{"compound": "imidazole adsorbed on bare TiN(100)", "system": "molecular adsorbate, areal density 0.86 nm⁻²", "method": "vdW-DF2", "shortest bond from adsorbate N to surface Ti [Å]": 2.31}